formula & space group & system & functional & remark & surface energy γ [J m-2] & experiment \\
\hline
InGaAsSb & R3m & (11-20) surface, 4.3 Å film & PET-OMAD-S (machine-learned potential) & - & 0.4 & - \\
Ti2IrNiSi2 & Pmn21 & (100) surface, 5.6 Å film & r²SCAN & - & 2.6 & - \\
Cd2AsBr (11-20) surface & P3m1 & 4.4 Å film & PBE+D3(BJ) & doubtful: it includes the strain energy of another functional's geometry & 0.3 & - \\
TaVO5 (010) surface & P2_1/m & 9.4 Å film & PET-MAD-S 1.6 (machine-learned potential) & - & 0.7 & - \\
layered α-LiAlO2 (11-20) surface & - & 7.0 Å film & PET-OMat-S (machine-learned potential) & - & 2.0 & - \\
SiC & P63/mmc & (10-10) surface, 4.9 Å film & PBEsol & - & 2.9 & SiC (phase not stated): mean surface energy 2.8 J/m² (ceramic) \\
PdNiGe (100) surface & P4/nmm & 3.6 Å film & r²SCAN & doubtful: it includes the strain energy of another functional's geometry & 1.6 & - \\
TaW6 & C2/m & (001) surface, 7.0 Å film & EAM (force field) & - & 3.0 & - \\
zinc-blende InSb (110) surface & F-43m & 6.9 Å film & PET-OMat-S (machine-learned potential) & - & 0.4 & - \\
InGa2As2Sb (11-20) surface & P3m1 & 4.3 Å film & r²SCAN & - & 0.4 & - \\
AlSb (110) surface & F-43m & 15.4 Å film & PET-MAD-S 1.6+D3(BJ) (machine-learned potential) & - & 0.8 & - \\
Li2AgP (0001) surface & P6_3/mmc & 15.3 Å film & r²SCAN & doubtful: it includes the strain energy of another functional's geometry & 0.5 & - \\
marcasite FeTe2 & Pnnm & (010) surface, 15.6 Å film & RPBE & doubtful: it includes the strain energy of another functional's geometry & 0.7 & - \\
PdNiSi2 & P21/m & (010) surface, 6.8 Å film & PBEsol & - & 1.8 & - \\
bcc W (110) surface & - & 11.2 Å film & PET-MAD-S 1.6 (machine-learned potential) & - & 3.5 & W (Im-3m): mean surface energy 2.9 J/m² \\
vacancy-ordered double perovskite Cs2PbCl6 (111) surface & - & 12.5 Å film & PET-MAD-S 1.6 (machine-learned potential) & - & 0.1 & - \\